Compound  Space group  System  Theory  Remark  Result  experiment
SrLa2P  No. 160  -  DFT (PBEsol)  -  V/N 37.5 Å³ per atom  -
Cd6SeTe5  No. 146  Cu-for-Cd substitution (site 4 of 4), site fraction 1/12  PBE0  doubtful: a missing or small moment may come from starting with too little spin, or none  calculated widest DOS gap near the Fermi level EF 1.268 eV; total spin magnetic moment of the cell 0.000 Bohr magnetons; maximum local spin moment 0.000 Bohr magnetons  -
Zr4CN2O  Cmmm  -  DFT-LDA  doubtful: it includes the strain energy of another functional's geometry  mixing energy relative to Zr4C3O and Zr4N3O in the Cmmm structure -30.26 meV per atom  -
InGa3P2As2  P-4m2  neutral H interstitial, 32-atom cell, from the pure elements  DFT-LDA  doubtful: it includes the strain energy of another functional's geometry  formation energy E_f 1.17 eV  -
TiW5PtAl  No. 25  -  EAM (force field)  -  V/N 16.9 Å³ per atom  -
YPt2Al3  P-3m1  Zn substituting for Al, 1 in 27  r2SCAN+SOC  -  DOS near EF (about ±0.4 eV) 0.357 states/eV per atom  -
Nb3TiC2Ge2  P3m1  (11-20) surface, 6.3 Å film  hybrid DFT (HSE06)  doubtful: it includes the strain energy of another functional's geometry  surface energy σ 2.42 J/m2  -
GeSe2 (germanium(IV) selenide)  No. 122  C-for-Ge substitution, site fraction 1/10  DSH  -  calculated widest DOS gap near the Fermi level EF 2.998 eV; calculated E_LUMO − E_HOMO 2.998 eV  undoped GeSe2 (amorphous): optical gap = 2.2 eV (optical absorption)
Pd8Zn2As  No. 71  neutral Zn-on-Pd antisite defect (next to 8 Pd and 4 Zn), 33-atom cell, μi = μi(pure element)  PET-MAD-S 1.6 (machine-learned potential)  -  formation energy E_f -0.80 eV  -
CaCuO2  No. 63  neutral Cu vacancy, 32-atom cell, μi = μi(pure element)  PET-MAD-S 1.6 (machine-learned potential)  -  formation energy E_f 1.05 eV  -
YZnSn2 (1 0 0)  No. 129  6.5 Å thick film  optB88-vdW  doubtful: it includes the strain energy of another functional's geometry  surface energy σ 1.11 J/m2  -
Ba2YHfO6  Fm-3m  Mo substituting for Hf, 1 in 4  optB86b-vdW  -  DOS near EF (about ±0.4 eV) 0.635 states/eV per atom; total spin magnetic moment of the cell 0.037 Bohr magnetons; maximum local spin moment 0.002 Bohr magnetons  -